First-principles data

Within DFT (r2SCAN), HfTaAs (Pnma) is found to have a Drude plasma energy ħΩ_p of 3.30 eV, a Fermi-surface rms average of vF of 3.92 ×10⁵ m/s, a product of resistivity and mean free path of 19.8 ×10⁻¹⁶ Ω m², a minimum plasma frequency of 2.94 eV, a plasma frequency along the direction where it is highest of 3.51 eV and a product of resistivity and electron mean free path along the most favourable axis of 17.5 ×10⁻¹⁶ Ω m².

KPb2YBr8 (P2/m) was studied in r2SCAN+rVV10, where its E_form equals -1.53 eV atom⁻¹.

Rb2NaIrBr6 (P-3m1) was studied in r2SCAN+rVV10, where its bulk modulus K equals 12 GPa.

Within DFT (r2SCAN), Zn2TeF8 (C2/m) is found to have an elastic stiffness C44 of 23.8 GPa, an elastic stiffness C55 of 15.4 GPa, an elastic stiffness C66 of 16.9 GPa, an elastic stiffness C15 of -19.4 GPa, an elastic stiffness C25 of 0.5 GPa and an elastic stiffness C35 of -4.0 GPa.